Simulation summary

Crystal & Case & Theory & Remark & Result \\
\hline
the gas-phase reaction AlH(CH3)Cl → Al(CH2)Cl + H2 & - & r2SCAN+rVV10//PBE0-D3(BJ) & not checked against measurements & reaction enthalpy at 298 K 296.4 kJ/mol \\
gas-phase reaction Al(CH3CH(CH2)CH3)2(acac) → Al(CH3CH(CH2)CH3)(acac)(CH3) + CH3CHCH2 & acac: acetylacetonate & PBE0-D3(BJ) & not checked against measurements & reaction enthalpy at 298 K 89.0 kJ/mol; reaction entropy at 298 K and 1 bar 203 J/(mol K) \\
the gas-phase reaction SbH2(iPr) → SbH + C3H8 & - & ωB97M-V//PBE0-D3(BJ) & not checked against measurements & reaction enthalpy at 298 K 61.3 kJ/mol; Gibbs energy of reaction at 298 K and 1 bar 22 kJ/mol; Gibbs energy of reaction at 500 K and 1 bar -4 kJ/mol; Gibbs energy of reaction at 700 K and 1 bar -30 kJ/mol \\
gas-phase reaction WOBr2 → WOBr + Br & - & r2SCAN+rVV10//PBE0-D3(BJ) & not checked against measurements; a ground state's spin is unsure & reaction enthalpy at 298 K 397.3 kJ/mol \\
the gas-phase ligand exchange MoOF4 + AlCl3 → MoOClF3 + AlCl2F & - & CCSD(T)//ωB97X-D3(BJ) & not checked against measurements & reaction enthalpy at 298 K -11.5 kJ/mol \\
gas-phase reaction TiI4 + H2 → TiHI3 + HI & - & ωB97M(2)//PBE0-D3(BJ) & not checked against measurements & reaction enthalpy at 298 K 185.5 kJ/mol \\
gas-phase reaction Ir(acac)(chd) + H2 → IrH(chd) + Hacac & acac: acetylacetonato, chd: 1,3-cyclohexadiene & CCSD(T)//PBE0-D3(BJ) & not checked against measurements & reaction enthalpy at 298 K 163.1 kJ/mol \\
gas-phase reaction MoO2Br2 + Si(O)(OSiH3)2 → MoO2(OSiBr(OSiH3)2)Br & second reactant: a molecular model of a silanone, which is an Si=O; surface modeled: silica & r2SCAN-D4//ωB97X-D3(BJ) & not checked against measurements & reaction enthalpy at 298 K -265.5 kJ/mol \\
gas-phase reaction SiH2(NMe2)2 + H2O → SiH(NMe2)2(OH) + H2 & - & ωB97M(2)//PBE0-D3(BJ) & - & reaction enthalpy at 298 K -102.7 kJ/mol \\
the gas-phase silylation TiI4 + Si2H6 → Ti(SiH3)I3 + SiH3I & - & CCSD(T)//ωB97X-D3(BJ) & not checked against measurements & reaction enthalpy at 298 K 84.5 kJ/mol \\
gas-phase reaction Al(dmap)(CH3)2 → Al(CH3NCH2CH(CH3)O)(CH3)2 + CH3 & dmap: 1-dimethylamino-2-propoxide & ωB97M(2)//PBE0-D3(BJ) & not checked against measurements & reaction enthalpy at 298 K 337.4 kJ/mol \\
gas-phase reaction TaH(NMe2)4 → Ta(NMe2)3 + HNMe2 & - & ωB97M(2)//PBE0-D3(BJ) & not checked against measurements & reaction enthalpy at 298 K 232.3 kJ/mol \\
gas-phase reaction TeHEt → Te + C2H6 & - & r2SCAN-D4//PBE0-D3(BJ) & not checked against measurements; spin-orbit coupling is treated only roughly & reaction enthalpy at 298 K 69.2 kJ/mol \\
gas-phase reaction HfMe4 + NH3 → HfMe3(NH2) + CH4 & - & ωB97M(2)//PBE0-D3(BJ) & not checked against measurements & reaction enthalpy at 298 K -119.5 kJ/mol \\
the gas-phase reaction CF3CHO → CF3 + HCO & - & optB88-vdW//PBE0-D3(BJ) & not checked against measurements & reaction enthalpy at 298 K 322.0 kJ/mol \\
the gas-phase ligand exchange ScCl3 + AlI3 → ScCl2I + AlClI2 & - & r2SCAN-D4//ωB97X-D3(BJ) & not checked against measurements & reaction enthalpy at 298 K -0.5 kJ/mol \\
gas-phase conversion of IrF$_{6}$ to IrClF$_{5}$ via protonolysis by HCl with release of HF & - & PBE0-D3(BJ)//ωB97X-D3(BJ) & the same calculation in ωB97M-V missed its lab check on transition metals' reaction enthalpies; strong spin-orbit coupling is left out & reaction enthalpy at 298 K -39.0 kJ/mol \\
reaction Ti(CH$_{3}$)Cl$_{3}$(g) + SiH$_{4}$(g) → Ti(SiH$_{3}$)Cl$_{3}$(g) + CH$_{4}$(g) & - & r2SCAN-D4//ωB97X-D3(BJ) & not checked against measurements & reaction enthalpy at 298 K 4.0 kJ/mol \\
gas-phase reaction Si(tBu)F3 → SiHF3 + Me2C=CH2 & - & CCSD(T)//PBE0-D3(BJ) & not checked against measurements & reaction enthalpy at 298 K 113.2 kJ/mol \\
the gas-phase reaction MoBr5 + SiH4 → MoHBr4 + SiH3Br & - & r2SCAN-D4//PBE0-D3(BJ) & not checked against measurements & reaction enthalpy at 298 K -13.6 kJ/mol \\
gas-phase reaction SiBr(CH3)3 → Si(CH3)3 + Br & - & ωB97M(2)//PBE0-D3(BJ) & not checked against measurements & reaction enthalpy at 298 K 425.1 kJ/mol \\
gas-phase oxygen transfer Rh(acac)(CO) + N2O → RhO(acac)(CO) + N2 & acac: acetylacetonate & PW6B95-D3(BJ)//ωB97X-D3(BJ) & the same calculation in ωB97M-V missed its lab check on transition metals' reaction enthalpies & reaction enthalpy at 298 K -130.9 kJ/mol \\
gas-phase reaction Sr(NMe2)2 → SrH(NMe2) + MeN=CH2 & - & r2SCAN-D4//PBE0-D3(BJ) & not checked against measurements & reaction enthalpy at 298 K 168.5 kJ/mol \\
gas-phase reaction WO2Br → WOBr + O & - & optB88-vdW//PBE0-D3(BJ) & not checked against measurements & reaction enthalpy at 298 K 734.1 kJ/mol \\
gas-phase reaction TiCp2Me2 + HF → TiCpMe2F + CpH & - & ωB97M(2)//PBE0-D3(BJ) & not checked against measurements & reaction enthalpy at 298 K -20.1 kJ/mol \\
gas-phase reaction CH2C(NH2)NH2 → CH2C(NH)NH2 + H & - & PBE0-D3(BJ) & - & reaction enthalpy at 298 K 347.9 kJ/mol; reaction entropy at 298 K and 1 bar 125 J/(mol K) \\
the gas-phase reaction Hf(CH3)2Cp2 + cyclo[CH2SiH2CH2SiH2] → Hf(CH2SiH2CH2SiH2CH3)(CH3)Cp2 & second reactant: a molecular model of a carbosilane ring of two Si; surface modeled: a low-k organosilicate & ωB97M-V//ωB97X-D3(BJ) & not checked against measurements & reaction enthalpy at 298 K -109.3 kJ/mol; Gibbs energy of reaction at 100 °C and 1 bar -44.7 kJ/mol; Gibbs energy of reaction at 200 °C and 1 bar -26.0 kJ/mol; Gibbs energy of reaction at 300 °C and 1 bar -7.2 kJ/mol; Gibbs energy of reaction at 400 °C and 1 bar 11.7 kJ/mol \\
gas-phase reaction Mo(EtCp)2H2 + NH3 → Mo(EtCp)2H(NH2) + H2 & - & CCSD(T)//PBE0-D3(BJ) & not checked against measurements & reaction enthalpy at 298 K 63.9 kJ/mol \\
gas-phase reaction MoH2Cp2 + Si(OH)(NH2)3 → MoH(OSi(NH2)3)Cp2 + H2 & second reactant: a molecular model of a silanol on nitride; surface modeled: silicon nitride & PBE0-D3(BJ)//ωB97X-D3(BJ) & not checked against measurements & reaction enthalpy at 298 K 27.4 kJ/mol \\
the gas-phase protolysis Cu(acac)2 + HCl → Cu(acac)Cl + Hacac & Hacac: acetylacetone (enol), acac: acetylacetonate & PBE0-D3(BJ)//ωB97X-D3(BJ) & the same calculation in ωB97M-V missed its lab check on transition metals' reaction enthalpies & reaction enthalpy at 298 K 8.6 kJ/mol \\
gas-phase reaction BMe3 + H2S → BMe2(SH) + CH4 & - & ωB97M-V//PBE0-D3(BJ) & not checked against measurements & reaction enthalpy at 298 K -80.4 kJ/mol; Gibbs energy of reaction at 298 K and 1 bar -76 kJ/mol; Gibbs energy of reaction at 500 K and 1 bar -73 kJ/mol; Gibbs energy of reaction at 700 K and 1 bar -71 kJ/mol \\
gas-phase reaction SiH3(NSi2H6) → SiH2 + disilazane & NSi2H6: disilylamido & r2SCAN-D4//PBE0-D3(BJ) & not checked against measurements & reaction enthalpy at 298 K 301.3 kJ/mol \\